[r2SCAN+D3(BJ)] CdH3I3S in #1, isolated sheet, 2 layers (remark: doubtful): electron affinity = 2.90 eV
[HSE] Ba2S3Sr in #71, (010)-oriented surface, 9.3 Å film: electron affinity = 1.68 eV
[r²SCAN] Ge2LaLi in #62, (001)-oriented surface, 5.4 Å film: electron affinity = 2.98 eV
[r²SCAN] Cs2CuAuCl2Br4 in I4/mmm, (100) surface, 14.9 Å film: electron affinity = 5.25 eV